Simulation summary

Within r2SCAN, Li3TaSe2Te2 (Cmm2) (+1.5% uniaxial strain along [010]) is found to have a lowest optical phonon at the zone centre (negative if imaginary) of 40.57 cm⁻¹, a mean electronic relative permittivity of 3.630 and a long-wavelength refractive index (mean over directions) of 1.905.